DFT results

We ran harmonic transition-state theory on r²SCAN+rVV10//rev-vdW-DF2 on the reaction Ru(C6H6)(chd)* → Ru(cyclo[CH2CHCHCHCHCH])(C6H6)* + H* on Ru(0001) precovered with 10.1 H per nm² (1.59 nm² cell, chd: 1,3-cyclohexadiene) (remark: the same calculation in rev-vdW-DF2 missed its lab check on clean surfaces' barriers; the search may have missed a lower arrangement of the layer; may be too fast, as any rise to the separated fragments isn't counted) and found that its log10(k$_{f}$/s⁻¹) at 200 °C is 0.2, its log10(k$_{f}$/s⁻¹) at 300 °C is 2.4 and its log10(k$_{f}$/s⁻¹) at 400 °C is 3.9. When the IrCl dissociation step (IrCl(a) → Ir(a) + Cl(a)) on Ir(111) with an existing silicon adlayer of 16.5 atoms/nm² (A = 1.03 nm²) is calculated with harmonic transition-state theory on optB88-vdW//rev-vdW-DF2 (remark: the same calculation in rev-vdW-DF2 missed its lab check on clean surfaces' barriers; the surface itself rearranges; the layer rearranges into a lower form than its reference; an adsorbed state may be short-lived; the layer has a lower arrangement that the search missed; the saddle has no imaginary mode on a rigid slab; counts from the reactant's rearranged layer; the top may be too high, as its layer is in a higher form than the reactant's; the layer is metastable), the log10(k$_{f}$/s⁻¹) at 200 °C is 5.3, the log10(k$_{f}$/s⁻¹) at 300 °C is 6.5 and the log10(k$_{f}$/s⁻¹) at 400 °C is 7.4. We ran harmonic transition-state theory on optB88-vdW//rev-vdW-DF2 on HCl(ads) → Cl(ads) + H(ads) on Rh(111) with 7.0 Cl atoms per nm² preadsorbed (A = 1.01 nm²) (remark: the same calculation in rev-vdW-DF2 missed its lab check on clean surfaces' barriers) and found that its log10(k$_{f}$/s⁻¹) at 200 °C is 8.2, its log10(k$_{f}$/s⁻¹) at 300 °C is 8.9, its log10(k$_{f}$/s⁻¹) at 400 °C is 9.3 and its log10 of the reverse reaction rate per site in s⁻¹ at unit coverages and 300 °C is 8.3. When the conversion of surface-bound Al(CH$_{3}$)$_{2}$ and MoO$_{2}$I$_{2}$ into surface-bound Al(CH$_{3}$)$_{2}$I and MoO$_{2}$I on Mo(321) is calculated with harmonic transition-state theory on r²SCAN+rVV10//rev-vdW-DF2 (remark: the same calculation in rev-vdW-DF2 missed its lab check on barriers; the barrier may be too low, as DFT didn't follow the whole path; only an estimate, as no saddle converged), the log10 k$_{fwd}$ (s⁻¹ per site, unit coverages) at 200 °C is 6.7, the log10 k$_{fwd}$ (s⁻¹ per site, unit coverages) at 300 °C is 7.6 and the log10 k$_{fwd}$ (s⁻¹ per site, unit coverages) at 400 °C is 8.3. When the reaction Ni(iPr-dad)* → Ni* + iPr-dad* on Ni-terminated δ-Ni2Si(100) (axes b < a < c) (iPr-dad: 1,4-diisopropyl-1,4-diazabutadiene) is calculated with harmonic transition-state theory on r²SCAN+rVV10//rev-vdW-DF2 (remark: the same calculation in rev-vdW-DF2 missed its lab check on barriers; an earlier saddle may be higher), the log10(k$_{f}$/s⁻¹) at 200 °C is 6.0, the log10(k$_{f}$/s⁻¹) at 300 °C is 7.3, the log10(k$_{f}$/s⁻¹) at 400 °C is 8.2 and the log10 of the reverse reaction rate per site in s⁻¹ at unit coverages and 300 °C is 8.7. When the reaction Ni(tmeda)(C2H4)Cl* → Ni(tmeda)Cl* + C2H4* on Al/Ni-terminated NiAl(110) (tmeda: tetramethylethylenediamine) is calculated with harmonic transition-state theory on rev-vdW-DF2 (remark: this method missed its lab check on barriers; a bond is so stretched that an adsorbate may be little more than its pieces; only an estimate, as no saddle converged), the log10(k$_{f}$/s⁻¹) at 200 °C is 12.8, the log10(k$_{f}$/s⁻¹) at 300 °C is 13.0 and the log10(k$_{f}$/s⁻¹) at 400 °C is 13.1. We ran harmonic transition-state theory on rev-vdW-DF2 on the surface reaction Mo(CO)4(ads) → Mo(CO)3(ads) + CO(ads) on Mo/N-terminated β-Mo2N(001) (remark: this method missed its lab check on barriers; a bond is so stretched that an adsorbate may be little more than its pieces; a ligand is bound by another atom than usual; the saddle has no imaginary mode on a rigid slab) and found that its log10(k$_{f}$/s⁻¹) at 200 °C is 8.0, its log10(k$_{f}$/s⁻¹) at 300 °C is 8.8 and its log10(k$_{f}$/s⁻¹) at 400 °C is 9.4. We ran harmonic transition-state theory on RPBE//rev-vdW-DF2 on the reaction Al(N(CH3)2)3* + TiCpCl3* → Al(N(CH3)2)3Cl* + TiCpCl2* on Al-terminated γ-TiAl(110) (remark: may include the slab's own magnetism; close to its periodic image, so may depend on the cell's size) and found that its log10 k$_{fwd}$ (s⁻¹ per site, unit coverages) at 200 °C is -4.5, its log10 k$_{fwd}$ (s⁻¹ per site, unit coverages) at 300 °C is -1.7, its log10 k$_{fwd}$ (s⁻¹ per site, unit coverages) at 400 °C is 0.2 and its log10 of the reverse reaction rate per site in s⁻¹ at unit coverages and 300 °C is -1.9. When TaBr* + H* → Ta* + HBr* on the silicon-terminated (10$\bar{1}$2) surface of TaSi$_{2}$ is calculated with harmonic transition-state theory on rev-vdW-DF2 (remark: this method missed its lab check on barriers; the saddle is mainly another motion than the bond's breaking), the log10 k$_{fwd}$ (s⁻¹ per site, unit coverages) at 200 °C is -15.4, the log10 k$_{fwd}$ (s⁻¹ per site, unit coverages) at 300 °C is -10.2, the log10 k$_{fwd}$ (s⁻¹ per site, unit coverages) at 400 °C is -6.6 and the log10 of the reverse reaction rate per site in s⁻¹ at unit coverages and 300 °C is 12.7. We ran harmonic transition-state theory on r²SCAN+rVV10//rev-vdW-DF2 on splitting of Hf(NH$_{2}$)Cl$_{3}$* into HfCl$_{3}$* + NH$_{2}$* on the mixed hafnium/nitrogen-terminated HfN(100) surface (remark: the same calculation in rev-vdW-DF2 missed its lab check on barriers; the program warned about an electronic state) and found that its log10(k$_{f}$/s⁻¹) at 200 °C is -4.0, its log10(k$_{f}$/s⁻¹) at 300 °C is -1.0, its log10(k$_{f}$/s⁻¹) at 400 °C is 1.1 and its log10 of the reverse reaction rate per site in s⁻¹ at unit coverages and 300 °C is 10.1. When the splitting of adsorbed CH$_{2}$N into adsorbed CH$_{2}$ and one nitrogen adatom on the silicon-terminated (210) face of TiSi (axis lengths b < c < a) is calculated with harmonic transition-state theory on r²SCAN+rVV10//rev-vdW-DF2 (remark: the same calculation in rev-vdW-DF2 missed its lab check on barriers), the log10(k$_{f}$/s⁻¹) at 200 °C is -3.9, the log10(k$_{f}$/s⁻¹) at 300 °C is -0.9, the log10(k$_{f}$/s⁻¹) at 400 °C is 1.3 and the log10 of the reverse reaction rate per site in s⁻¹ at unit coverages and 300 °C is -5.7. We ran harmonic transition-state theory on RPBE//rev-vdW-DF2 on the reaction HCN* → CN* + H* on Si-terminated MnP-type RhSi(011) (axes b < a < c) and found that its log10(k$_{f}$/s⁻¹) at 200 °C is 3.9, its log10(k$_{f}$/s⁻¹) at 300 °C is 5.5, its log10(k$_{f}$/s⁻¹) at 400 °C is 6.7, its log10 of the reverse reaction rate per site in s⁻¹ at unit coverages and 300 °C is 1.3 and its log10 γ at 300 °C, γ = reaction probability per gas-surface collision is -7.5. When the reaction MoH(Cp)* → Mo(Cp)* + H* on Si-terminated tetragonal MoSi2(112) is calculated with harmonic transition-state theory on optB88-vdW//rev-vdW-DF2 (remark: the same calculation in rev-vdW-DF2 missed its lab check on barriers), the log10(k$_{f}$/s⁻¹) at 200 °C is 12.7, the log10(k$_{f}$/s⁻¹) at 300 °C is 12.8, the log10(k$_{f}$/s⁻¹) at 400 °C is 12.9 and the log10 of the reverse reaction rate per site in s⁻¹ at unit coverages and 300 °C is 5.2. When the SiIN(CH$_{3}$)$_{2}$(a) → SiN(CH$_{3}$)$_{2}$(a) + I(a) step on the C49-TiSi$_{2}$(021) slab terminated by Si (bulk cell with a < c < b) is calculated with harmonic transition-state theory on RPBE//rev-vdW-DF2, the log10(k$_{f}$/s⁻¹) at 200 °C is 12.8, the log10(k$_{f}$/s⁻¹) at 300 °C is 13.1, the log10(k$_{f}$/s⁻¹) at 400 °C is 13.1 and the log10 of the reverse reaction rate per site in s⁻¹ at unit coverages and 300 °C is 5.2. We ran harmonic transition-state theory on optB88-vdW//rev-vdW-DF2 on the step HI(ad) + O(ad) → OH(ad) + I(ad) on the Si termination of PtSi(011) (axis convention b < a < c) (remark: the same calculation in rev-vdW-DF2 missed its lab check on barriers; the surface itself rearranges) and found that its log10 k$_{fwd}$ (s⁻¹ per site, unit coverages) at 200 °C is 11.7, its log10 k$_{fwd}$ (s⁻¹ per site, unit coverages) at 300 °C is 11.6, its log10 k$_{fwd}$ (s⁻¹ per site, unit coverages) at 400 °C is 11.6 and its log10 of the reverse reaction rate per site in s⁻¹ at unit coverages and 300 °C is -7.0. When the reaction Al(acac)(CH3)* → Al(acac)* + CH3* on Al-terminated θ-CuAl2(001) (acac: acetylacetonate) is calculated with harmonic transition-state theory on rev-vdW-DF2 (remark: this method missed its lab check on barriers), the log10(k$_{f}$/s⁻¹) at 200 °C is -1.1, the log10(k$_{f}$/s⁻¹) at 300 °C is 1.5 and the log10(k$_{f}$/s⁻¹) at 400 °C is 3.4.